DFT results

[OFR2] Ca3HfZr2Bi6 (C2/m): density of states within about 0.4 eV of the Fermi level = 0.294 states/eV per atom
[r2SCAN+D3(BJ)-ATM+SOC] MoNb2W6Ta3 (Immm, orthorhombic): density of states within about 0.4 eV of the Fermi level = 0.583 states/eV per atom, energy of mixing from TaW2Mo and TaW2Nb in the Immm structure = -5.953 meV/atom
[BEEF-vdW] AgCu3K4 (Pmm2, orthorhombic): density of states within about 0.4 eV of the Fermi level = 0.363 states/eV per atom
[r2SCAN] AlB2-type MnB2, uniaxial [1-100] strain of -0.75%: density of states within about 0.4 eV of the Fermi level = 0.146 states/eV per atom, highest zone-centre vibration of the computed cell = 923.4 cm⁻¹, largest spin moment on one atom = 2.977 μB, energy relative to the unstrained cell = 0.740 meV/atom, uniaxial stress, positive in tension = -4.031 GPa [experiment: unstrained MnB2 (P6/mmm): ordered moment = 2.6 μB (for Mn, 77 K)]
[r2SCAN] SnPdMgSrGe (C222_1, orthorhombic): density of states within about 0.4 eV of the Fermi level = 0.386 states/eV per atom, highest zone-centre vibration of the computed cell = 286.1 cm⁻¹, energy of mixing from SrMgPdGe2 and SrMgPdSn2 in the I-4m2 structure = 4.346 meV/atom
[r2SCAN] AgAl5Ti2 (Amm2, orthorhombic): density of states within about 0.4 eV of the Fermi level = 0.459 states/eV per atom, spin polarisation near the Fermi level = 2.11 %, highest zone-centre vibration of the computed cell = 362.9 cm⁻¹, largest spin moment on one atom = 0.352 μB, energy of mixing from TiAg3 and TiAl3 in the P63/mmc structure = -36.43 meV/atom
[r2SCAN] Ti3ZrTa4Si4 (C2/m, monoclinic): density of states within about 0.4 eV of the Fermi level = 0.577 states/eV per atom, highest zone-centre vibration of the computed cell = 429.4 cm⁻¹, energy of mixing from TaTiSi and TaZrSi in the I4/mmm structure = 9.865 meV/atom
[r2SCAN+D3(BJ)] Y3PS2 (P-3m1, trigonal): density of states within about 0.4 eV of the Fermi level = 0.359 states/eV per atom
[PBEsol] In5Mg3Ni4 (P-43m, cubic): density of states within about 0.4 eV of the Fermi level = 0.525 states/eV per atom, shear modulus (Hill average) = 31.54 GPa, Young's modulus (Hill average) = 83.64 GPa, elastic constant C11 = 134.5 GPa, elastic constant C12 = 52.97 GPa, elastic constant C44 = 26.53 GPa
[PBEsol] InRh2Fe (R-3m, rhombohedral), +2% (0001) biaxial strain, out-of-plane dimension fixed (remark: not the ground state): density of states within about 0.4 eV of the Fermi level = 0.935 states/eV per atom, highest zone-centre vibration of the computed cell = 202.5 cm⁻¹, largest spin moment on one atom = 3.349 μB, energy relative to the unstrained cell = 15.61 meV/atom, mean in-plane stress, positive in tension = 8.092 GPa
[vdW-DF-cx] La3Ni2O6 (I4/mmm): density of states within about 0.4 eV of the Fermi level = 0.422 states/eV per atom
[HSE06] RuLaGe (P4/nmm, tetragonal): density of states within about 0.4 eV of the Fermi level = 0.580 states/eV per atom
[HSE06] In7N3Sb4 (R3, rhombohedral): density of states within about 0.4 eV of the Fermi level = 0.199 states/eV per atom
[PBEsol+SOC] Ti4CoIrAl4 (P-1): density of states within about 0.4 eV of the Fermi level = 0.846 states/eV per atom, largest spin moment on one atom = 0.541 μB, largest orbital moment on one atom, in size = 0.028 μB
[r2SCAN+rVV10] CrIrO4 (Cmmm, orthorhombic) (remark: doubtful): density of states within about 0.4 eV of the Fermi level = 0.322 states/eV per atom, spin polarisation near the Fermi level = 19.78 %, largest spin moment on one atom = 2.449 μB
[HSE06] NbCaO3 (R-3c, rhombohedral): density of states within about 0.4 eV of the Fermi level = 0.272 states/eV per atom
[HSE06] VZr2C3 (P4/mmm, tetragonal): density of states within about 0.4 eV of the Fermi level = 0.284 states/eV per atom
[HSE06] Mg2InBi (P4/mmm): density of states within about 0.4 eV of the Fermi level = 0.316 states/eV per atom
[HSE06] Mg2Sc2Co (I4/mmm): density of states within about 0.4 eV of the Fermi level = 0.288 states/eV per atom, spin polarisation near the Fermi level = 35.57 %, largest spin moment on one atom = 1.755 μB
[HISS] AlB2-type YB2: density of states within about 0.4 eV of the Fermi level = 0.221 states/eV per atom
[PBEsol] GaZn3Mn4Ge4 (Amm2, orthorhombic): density of states within about 0.4 eV of the Fermi level = 0.447 states/eV per atom, spin polarisation near the Fermi level = -21.71 %, shear modulus (Hill average) = 63.40 GPa, Young's modulus (Hill average) = 162.5 GPa, highest zone-centre vibration of the computed cell = 282.5 cm⁻¹, largest spin moment on one atom = 2.099 μB
[HISS] Y2ZrP3 (Fmmm): density of states within about 0.4 eV of the Fermi level = 0.216 states/eV per atom
[GAM] Ir6FeNb (P-6m2, hexagonal) (remark: not the ground state): density of states within about 0.4 eV of the Fermi level = 0.786 states/eV per atom, spin polarisation near the Fermi level = 19.97 %, largest spin moment on one atom = 3.175 μB
[r2SCAN] RhTeS2 (C2/m): density of states within about 0.4 eV of the Fermi level = 0.300 states/eV per atom